{"formula": "Mo(NH3)Br3* decomposition to Mo(NH2)Br3* + H* over Mo/N-terminated β-Mo2N(001)", "xc": "RPBE//rev-vdW-DF2", "remark": "this method puts whole depositions too far uphill", "reaction energy (each species adsorbed separately) [eV]": -0.80}
{"formula": "gas-phase dissociation Mo(PMe3) → Mo + PMe3", "xc": "B2GP-PLYP-D3(BJ)//ωB97X-D3(BJ)", "remark": "not checked against measurements; a ground state's spin is unsure", "bond dissociation energy at 0 K [eV]": 0.54}
{"formula": "AlF3 (bulk)", "sg": "R-3c", "case": "etch reaction AlF3(s) + 3 CH3SH(g) → Al(SCH3)3(g) + 3 HF(g)", "xc": "HSE06-D3(BJ)//r2SCAN+rVV10", "remark": "only r2SCAN+rVV10 has a lab check's verdict", "overall reaction energy per atom removed [eV]": 5.09}
{"formula": "F-43m InP host with selenium incorporated at 1.56% of the phosphorus lattice positions (3.1×10²⁰ cm⁻³)", "case": "periodic doping, neutral charge state, lattice vectors held at pristine r2SCAN+rVV10 values, SOC off", "xc": "TASK on r2SCAN geometries", "remark": "not checked against measurements; the sampled k-points may miss some valleys", "Fermi level above the conduction band edge [eV]": 0.659}
{"formula": "Aurivillius-phase strontium bismuth tantalate", "sg": "Cmc21, No. 36", "case": "Cd incorporated on the Bi sublattice", "xc": "DFT (r2SCAN)", "remark": "this charge state isn't settled", "distance from the Cd atom to its nearest neighbour, O (charge +1) [Å]": 2.25, "displacement of the Cd atom from the lattice site (charge +1) [Å]": 0.20, "distance from the Cd atom to its nearest neighbour, O (charge -1) [Å]": 2.27, "displacement of the Cd atom from the lattice site (charge -1) [Å]": 0.13}
{"formula": "a-SiO2 with a surface OH coverage of 4.1 per nm²", "case": "reaction O-H* + MoO2Cl2 → O-MoO2Cl* + HCl at a full inhibitor layer of hexamethyldisilazane (bound by SiMe3(NHSiMe3) + H* → SiC3H9* + SiC3H11N; 2.8 per nm²), less one molecule per cell,, in-plane cell area 1.45 nm²", "xc": "rev-vdW-DF2//r2SCAN+rVV10", "remark": "not checked against measurements; one patch of a glass that a learned potential made; the slab has a lower form", "transition-state energy (relative to the separated reactants) [eV]": 0.34, "activation barrier (from the adsorbed state) [eV]": 0.79, "reaction energy (from the separated reactants to the adsorbed products) [eV]": -0.17, "reaction energy (from the separated reactants to the separated products) [eV]": 0.20}
{"formula": "reaction Ni(tmeda)Cl2(g) + Si3H8(g) → NiSi2(s) + tmeda(g) + SiCl2(g) + 4 H2(g)", "case": "tmeda: tetramethylethylenediamine", "xc": "optB88-vdW//rev-vdW-DF2", "remark": "this method missed its lab check, putting depositions too far uphill", "electronic reaction energy [eV]": -0.73, "reaction free energy with each gas at 1 bar (200 °C) [eV]": -3.34, "reaction free energy with each gas at 1 bar (300 °C) [eV]": -3.81, "reaction free energy with each gas at 1 bar (400 °C) [eV]": -4.29}
{"formula": "α-Al2O3", "sg": "R-3c", "case": "interstitial Li, charge +1, no free-carrier scattering, 1e20 defects/cm³, averaged over directions", "xc": "PBEsol (partly with r2SCAN force constants) + T-matrix and Boltzmann transport", "remark": "the same calculation in r2SCAN missed its lab check on dopants that give free carriers; the defect's scattering is probably a little low", "lattice thermal conductivity at 300 K (free paths limited by boundaries to 20 nm) [W/(m K)]": 11.6, "lattice thermal conductivity at 300 K (free paths limited by boundaries to 100 nm) [W/(m K)]": 19.3, "lattice thermal conductivity at 300 K (free paths limited by boundaries to 1000 nm) [W/(m K)]": 28.5}
{"formula": "splitting of surface-bound Si2H6 into 2 surface-bound SiH3 fragments on ruthenium(0001) with a pre-existing oxygen coverage of 5.9 atoms per nm²", "case": "slab cell with a surface area of 1.02 nm²", "xc": "r2SCAN+rVV10//rev-vdW-DF2", "remark": "the same calculation in rev-vdW-DF2 missed its lab check on clean surfaces' barriers; an adsorbate has partly split; it may split as it lands", "activation barrier from the adsorbed reactant [eV]": 0.64}
{"formula": "wurtzite Ga0.75Sc0.25N with 33.3% Al on the cation sublattice", "case": "zero external stress, random alloy modelled by one Ga20Al16Sc12N48 SQS", "xc": "DFT-PBEsol", "remark": "the same calculation in HSE06 missed its lab check", "computed band gap (counting any defect levels) [eV]": 2.97}
{"formula": "reaction AlH2(Cp)* → AlH2* + (Cp)* on Al-terminated Al3Ti(110)", "xc": "r2SCAN+rVV10//rev-vdW-DF2", "remark": "this method puts whole depositions too far uphill", "reaction energy (each species adsorbed separately) [eV]": 0.58}
{"formula": "a free-standing (001) film of 6 cation layers cut from polar orthorhombic (Pca21) ZrO2", "case": "polar axis c, with 2 HCl taken up on each face per 27 Å² cell, faces named by its polarization as cut", "xc": "r2SCAN+rVV10", "remark": "not checked against measurements; the film left that phase as it relaxed, and what it became depends on the search", "mean cation Bader charge in cation layer 1 (counted from the polarization's positive face) [e]": 2.63, "mean cation Bader charge in cation layer 2 (counted from the polarization's positive face) [e]": 2.68, "mean cation Bader charge in cation layer 3 (counted from the polarization's positive face) [e]": 2.68, "mean cation Bader charge in cation layer 4 (counted from the polarization's positive face) [e]": 2.68, "mean cation Bader charge in cation layer 5 (counted from the polarization's positive face) [e]": 2.68, "mean cation Bader charge in cation layer 6 (counted from the polarization's positive face) [e]": 2.63}
{"formula": "Zn,O-codoped wurtzite Al0.75Sc0.25N with 2.08% of the cation sites occupied by Zn and 2.08% of the anion sites by O", "case": "unstressed single-domain crystal, disorder represented by a single Al35Sc12ZnN47O quasirandom cell", "xc": "DFT (LDA)", "remark": "not checked against measurements", "elastic constant C11 [GPa]": 321, "elastic constant C12 [GPa]": 153, "elastic constant C13 [GPa]": 136, "elastic constant C33 [GPa]": 230, "elastic constant C44 [GPa]": 100}
{"formula": "Pt(111) with adsorbed CHCO", "xc": "rev-vdW-DF2", "net Bader charge on the adsorbate [e]": -0.12, "work function change on adsorption (one adsorbate per 1.29 nm²) [eV]": 0.04, "highest harmonic wavenumber of the adsorbate [cm-1]": 2983}
{"formula": "bare Mo(110) slab", "case": "Mo(C6H6)2 adsorbed on a full inhibitor layer of bis(dimethylamino)dimethylsilane (bound by SiMe2(NMe2)2 → SiC6H17N2* + ½ H2; 2.0 per nm²), in-plane cell area 1.54 nm²", "xc": "optB88-vdW//r2SCAN+rVV10", "remark": "not checked against measurements; a structure isn't fully relaxed", "molecular adsorption energy (negative if bound) [eV]": -0.81}
{"formula": "amorphous In-Ga-Zn oxide (In:Ga:Zn = 2:2:1)", "case": "O atom (bonded to 1 Ga and 3 Zn at 1.84 to 2.03 Å), defect-free, quenched sample 4", "xc": "DFT (r2SCAN)", "remark": "such values missed their lab check; a learned potential made the glass", "quadrupole coupling C_Q of ¹⁷O [MHz]": -2.32, "field-gradient asymmetry η": 0.58}
{"formula": "Al_Hf in the TaN(001)/a-HfO2/TaN(001) stack", "case": "site coordinated to 1 N and 6 O, 2.4 Å from the electrode's surface plane at interface 1, 8.0×10¹³ cm⁻²", "xc": "hybrid DFT (HSE06)", "remark": "one site in one model; includes another atom's leaving its site", "number of Bader electrons that the electrode gains from the defect": 1.21, "Bader charge of the Al atom [e]": 2.54}
{"formula": "F⁻ + MoF3⁺ ion-pair channel of gas-phase MoF4 under electron impact", "xc": "CCSD(T)//ωB97X-D3(BJ)", "remark": "not checked against measurements", "thermochemical threshold energy at 0 K [eV]": 10.66}
{"formula": "Ti6Ge5", "sg": "Ibam", "case": "r2SCAN structure, axes c < a < b", "xc": "DFT (r2SCAN)", "ballistic conductance per area (across the (001) plane) [×10¹⁵ S/m²]": 0.443, "ballistic conductance per area (across the (100) plane) [×10¹⁵ S/m²]": 0.297, "ballistic conductance per area (across the (010) plane) [×10¹⁵ S/m²]": 0.209, "ballistic conductance per area (across the (110) plane) [×10¹⁵ S/m²]": 0.288, "ballistic conductance per area (across the (101) plane) [×10¹⁵ S/m²]": 0.412, "ballistic conductance per area (across the (011) plane) [×10¹⁵ S/m²]": 0.432}
{"formula": "polar Pca2_1 Hf0.5Zr0.5O2(001) slab between the (110) faces of two molybdenum electrodes shorted together", "case": "8 cation planes thick, ordered alloy, bcc Mo strained to fit the film, abrupt single-domain model, polarization counted from cubic fluorite, with Nb in place of all the outermost cations and 1/2 O added for each outermost cation at its top interface, at the bottom electrode", "xc": "PBEsol on r2SCAN+rVV10 geometries", "remark": "the same calculation in r2SCAN+rVV10 missed its lab check; includes any change in the interface's bonding", "change in the electron barrier on polarization switching (pointing away from the electrode minus toward it) [eV]": 0.20}
{"formula": "CHNH2* on ScSi(010) (Sc/Si termination, cell with c < a < b)", "xc": "r2SCAN+rVV10//rev-vdW-DF2", "remark": "the same calculation in rev-vdW-DF2 missed its lab check", "formation energy (against CH4(g), NH3(g) and H2(g)) [eV]": 1.59}
{"formula": "amorphous InGaZnO4 quenched at 3 K/ps", "case": "O atom (bonded to 3 Ga; 3.82 Å from the defect) at interstitial H (charge -1; as H on metal; nearest metals Zn at 1.7 Å, In at 1.8 Å, In at 2.8 Å, Ga at 3.3 Å and Zn at 3.5 Å)", "xc": "LAK on r2SCAN geometries", "remark": "such values missed their lab check; a learned potential made the glass; usually not the lowest form at this charge", "quadrupole coupling C_Q of ¹⁷O [MHz]": 3.90}
{"formula": "gas-phase dissociation ZnMe(SH) → ZnMe + SH", "xc": "CCSD(T)//ωB97X-D3(BJ)", "remark": "not checked against measurements", "bond dissociation energy at 0 K [eV]": 3.78}
{"formula": "trimolybdenum silicide", "sg": "Pm-3n, No. 223", "case": "interstitial C atom", "xc": "LAK + defect scattering theory", "remark": "not checked against measurements", "residual resistivity in the dilute limit [μΩ cm per at.%]": 12.7}